DFT results

formula & space group & measured & theory & shear modulus [GPa] & Young's modulus [GPa] & Poisson ratio & density [g/cm³] & hydrostatic bulk modulus [GPa] & universal anisotropy index \\
\hline
trigonal IrYLaO$_{6}$ & No. 163 & - & DFT (r2SCAN) & 47.7 & 127 & 0.33 & 6.46 & 119 & 0.70 \\
C14 Be$_{2}$Mo & - & density 6.058 g/cm³ (X-ray density) & DFT (r2SCAN) & 163 & 386 & 0.19 & 6.09 & 206 & 0.00 \\